First-principles data

Formula & Space group & System & Theory & Remark & Formation energy relative to that of Ru's most stable site (extreme Mo-rich limit, where a native defect costs no energy) [eV] & Formation energy relative to that of Ru's most stable site (extreme Al-rich limit, where a native defect costs no energy) [eV] & Formation energy relative to that of Ru's most stable site (chemical potentials midway between their two extremes) [eV] \\
\hline
Mo3Al & Pm-3n & Ru on Al's site & RPBE & not checked against measurements & 0.00 & 2.22 & 0.96 \\